Si-decorated Σ5(001) twist GB in fcc-Ir, Ir-site substitution, solute areal density 1.35 nm⁻²; r2SCAN + Landauer transport (remark: this method missed its lab check on pure metals' clean boundaries; may not be converged); solute-induced increase in specific grain boundary resistance 0.034 fΩ m²; RA product 0.638 fΩ m²; ⟨R⟩, average electron reflection probability 56.4 %; Landauer conductance per unit area 0.8840 ×10¹⁵ S/m²
Si at the grain boundary of a Σ7 (321)[-111] symmetric tilt bicrystal of bcc W, W-site substitution, solute areal density 2.66 nm⁻²; LAK + Landauer transport (remark: the same calculation in r2SCAN missed its lab check on pure metals' clean boundaries; may not be converged); solute-induced increase in specific grain boundary resistance 0.55 fΩ m²; RA product 1.92 fΩ m²; ⟨R⟩, average electron reflection probability 58.2 %; Landauer conductance per unit area 0.3028 ×10¹⁵ S/m²
Mn at the Σ11 (113)[1-10] symmetric tilt grain boundary in bcc Mo, substituting for Mo, 1.01 solute atoms per nm²; PBEsol + Landauer transport (remark: the same calculation in r2SCAN missed its lab check on pure metals' clean boundaries; what a magnetic solute adds depends strongly on the functional; the functionals differ on the solute's moment; may not be converged; its magnetic state is unsure); solute-induced increase in specific grain boundary resistance 0.021 fΩ m²; RA product 0.837 fΩ m²; ⟨R⟩, average electron reflection probability 51.3 %; Landauer conductance per unit area 0.6131 ×10¹⁵ S/m²
tungsten on the Al sublattice at the Σ3 (111)[1-10] symmetric tilt grain boundary in NiAl with the CsCl structure, solute coverage of 1.76 nm⁻²; LAK + Landauer transport (remark: the same calculation in r2SCAN missed its lab check on pure metals' clean boundaries; may not be converged); solute-induced increase in specific grain boundary resistance 0.632 fΩ m²; RA product 1.35 fΩ m²; ⟨R⟩, average electron reflection probability 59.3 %; Landauer conductance per unit area 0.4391 ×10¹⁵ S/m²
Cu substituting for Al at the Σ5 (310)[001] symmetric tilt grain boundary in θ-CuAl2, solute coverage of 1.1 nm⁻²; PBEsol + Landauer transport (remark: the same calculation in r2SCAN missed its lab check on pure metals' clean boundaries; may include another fault beside the boundary; may not be converged); solute-induced increase in specific grain boundary resistance 0.031 fΩ m²; RA product 0.478 fΩ m²; ⟨R⟩, average electron reflection probability 31.4 %; Landauer conductance per unit area 0.6561 ×10¹⁵ S/m²
Zn-decorated Σ3(112)/[1-10] STGB in fcc-Rh, Rh-site substitution, solute areal density 1.41 nm⁻²; PBEsol + Landauer transport (remark: the same calculation in r2SCAN missed its lab check on pure metals' clean boundaries; may not be converged); solute-induced increase in specific grain boundary resistance 0.050 fΩ m²; RA product 0.436 fΩ m²; ⟨R⟩, average electron reflection probability 50.0 %; Landauer conductance per unit area 1.147 ×10¹⁵ S/m²
C on the Si site at the (111) twin boundary in MnP-type NiSi, solute coverage of 0.88 nm⁻²; r2SCAN + Landauer transport (remark: this method missed its lab check on pure metals' clean boundaries; may not be converged); solute-induced increase in specific grain boundary resistance 0.040 fΩ m²; RA product 1.60 fΩ m²; ⟨R⟩, average electron reflection probability 49.4 %; Landauer conductance per unit area 0.3095 ×10¹⁵ S/m²
Zn substituting for Ti at the (113) twin boundary in C54 TiSi2, 2.79 solute atoms per nm², with a the shortest axis and c the longest; LAK + Landauer transport (remark: the same calculation in r2SCAN missed its lab check on pure metals' clean boundaries; may not be converged); solute-induced increase in specific grain boundary resistance 0.21 fΩ m²; RA product 1.87 fΩ m²; ⟨R⟩, average electron reflection probability 53.0 %; Landauer conductance per unit area 0.2838 ×10¹⁵ S/m²
H in the Σ19 (331)[1-10] symmetrical tilt grain boundary of fcc Cu, interstitial site, solute coverage 3.59 atoms/nm²; PBEsol + Landauer transport (remark: the same calculation in r2SCAN missed its lab check on pure metals' clean boundaries; may not be converged); solute-induced increase in specific grain boundary resistance 0.075 fΩ m²; RA product 0.327 fΩ m²; ⟨R⟩, average electron reflection probability 27.5 %; Landauer conductance per unit area 0.8402 ×10¹⁵ S/m²
Zn substituting for Sc at the Σ5 (310)[001] symmetric tilt grain boundary in L12 Al₃Sc, solute coverage of 0.95 nm⁻²; r2SCAN + Landauer transport (remark: this method missed its lab check on pure metals' clean boundaries; may not be converged); solute-induced increase in specific grain boundary resistance -0.030 fΩ m²; RA product 1.76 fΩ m²; ⟨R⟩, average electron reflection probability 50.5 %; Landauer conductance per unit area 0.2865 ×10¹⁵ S/m²
Cu at the Σ11 (113)[1-10] symmetric tilt grain boundary in fcc Al, substituting for Al, 1.08 solute atoms per nm²; r2SCAN + Landauer transport (remark: this method missed its lab check on pure metals' clean boundaries; may not be converged); solute-induced increase in specific grain boundary resistance 0.020 fΩ m²; RA product 0.366 fΩ m²; ⟨R⟩, average electron reflection probability 34.4 %; Landauer conductance per unit area 0.9406 ×10¹⁵ S/m²
interstitial B at the Σ9 (221)[1-10] symmetric tilt grain boundary in fluorite CoSi2, solute coverage of 0.79 nm⁻²; r2SCAN + Landauer transport (remark: this method missed its lab check on pure metals' clean boundaries; the solute hardly binds there; the solute's site lies off the boundary plane; may not be converged); solute-induced increase in specific grain boundary resistance 0.050 fΩ m²; RA product 2.03 fΩ m²